HSE06 gives the (101) surface plane of Cs₂PdH₄ (space group P4₂/mnm, no. 136) (Cs-terminated, with 2 H beneath, from the bulk band edges) a valence band maximum below the vacuum level of 4.7 eV.

r2SCAN+rVV10 gives the (010) surface plane of Ni(O₂)₂F₂ (space group Pca2₁, no. 29) (terminated by half a layer of O, with O, F, Ni, O, OF, OF, O, Ni, F, O, 2 O and O beneath, from the bulk band edges) a valence band maximum below the vacuum level of 7.2 eV.

r2SCAN+U gives the (010) surface plane of monoclinic Sr₂MnMoO₆ (O-terminated, with O beneath, from the bulk band edges) a valence band maximum below the vacuum level of 5.1 eV.

HSE06 predicts that the (001) surface of Li2SnS3 (space group C2/c) (ending in half a plane of Li over 3 S, from the bulk band edges) has a valence band maximum below the vacuum level of 5.1 eV.

r²SCAN predicts that the (001) surface plane of BaAl₄O₇ (space group C2/c, no. 15) (O-terminated, with O and Al₂O beneath, from the bulk band edges) has a valence band maximum below the vacuum level of 6.0 eV.

r2SCAN+rVV10 gives the (100) surface of K2SnBr6 (space group P4/mnc) (ending in half a plane of Br over half a plane of Br and K2SnBr2, from the bulk band edges) a valence band maximum below the vacuum level of 7.2 eV.

r²SCAN predicts that the (100) surface plane of Sr(SCN)₂ (space group C2/c, no. 15) (S-terminated, with C beneath, from the bulk band edges) has a valence band maximum below the vacuum level of 6.9 eV.

HSE06 predicts that the (001) surface of Cu4Ga3AlSe8 (space group P1) (ending in Cu over Se, Cu, Se and Al, from the bulk band edges) has a valence band maximum below the vacuum level of 5.7 eV.

HSE06 gives the (001) surface plane of tetragonal Rb₂KScF₆ (KScF₄-terminated, with F beneath, from the bulk band edges) a valence band maximum below the vacuum level of 8.5 eV.

r²SCAN gives the (001) surface plane of Sr-åkermanite (Sr₂MgSi₂O₇) (terminated by 2 Sr, with 2 O beneath, from the bulk band edges) a valence band maximum below the vacuum level of 3.5 eV.

HSE06 gives the (11-20) surface of BaSiF6 (space group R-3m) (ending in 2 F over BaSiF2, from the bulk band edges) a valence band maximum below the vacuum level of 10.4 eV.

r2SCAN+rVV10 gives the (100) surface plane of CdZnSe₂ (space group Pnma, no. 62) (CdSe-terminated, with Zn beneath, from the bulk band edges) a valence band maximum below the vacuum level of 6.1 eV.

HSE06 gives the (0001) surface plane of SrSnTeO₆ (space group P312, no. 149) (terminated by half a layer of Sr, with 3 O beneath, from the bulk band edges) a valence band maximum below the vacuum level of 6.0 eV.

HSE06 predicts that the (011) surface plane of MnSb₂F₁₂ (space group P1̄, no. 2) (F-terminated, with F and F beneath, from the bulk band edges) has a valence band maximum below the vacuum level of 10.2 eV.

r²SCAN gives the (010) surface plane of Na₃(HSO₄)(SO₄) (space group P2₁/c, no. 14) (terminated by half a layer of Na, with O beneath, from the bulk band edges) a valence band maximum below the vacuum level of 5.3 eV.

HSE06 gives the (100) surface plane of LaCuZr₂N₄ (space group Cmcm, no. 63) (LaCuZr₂N₄-terminated, with LaCuZr₂N₄ beneath, from the bulk band edges) a valence band maximum below the vacuum level of 3.7 eV.

HSE06 gives the (130) surface plane of Zr₃WN₆ (space group Cmc2₁, no. 36) (N-terminated, with Zr and N beneath, from the bulk band edges) a valence band maximum below the vacuum level of 5.6 eV.

r²SCAN predicts that the (001) surface plane of parakeldyshite (Na₂ZrSi₂O₇) (NaO-terminated, with SiO beneath, from the bulk band edges) has a valence band maximum below the vacuum level of 5.2 eV.

HSE06 gives the (110) surface plane of Zn₄Te₃Se (space group P4̄3m, no. 215) (Zn₂Te₂-terminated, with Zn₂TeSe beneath, from the bulk band edges) a valence band maximum below the vacuum level of 5.8 eV.

HSE06 gives the (101̄1) surface plane of SrSbAsO₆ (space group P312, no. 149) (terminated by 2 O, with Sb beneath, from the bulk band edges) a valence band maximum below the vacuum level of 8.5 eV.

HSE06 predicts that the (0001) surface plane of huanghoite (BaCe(CO₃)₂F) (terminated by half a layer of Ba, with F beneath, from the bulk band edges) has a valence band maximum below the vacuum level of 3.6 eV.

HSE06 predicts that the (101) surface plane of LaYO₃ (space group Ibca, no. 73) (YO₂-terminated, with O beneath, from the bulk band edges) has a valence band maximum below the vacuum level of 5.4 eV.

HSE06 predicts that the (001) surface plane of AlV₃O₉ (space group C2/c, no. 15) (terminated by half a layer of AlO, with O beneath, from the bulk band edges) has a valence band maximum below the vacuum level of 9.1 eV.

r2SCAN+U gives the (001) surface plane of Co₃Cr₄(PO₄)₆ (space group P1̄, no. 2) (O-terminated, with Cr, O and P beneath, from the bulk band edges) a valence band maximum below the vacuum level of 6.7 eV.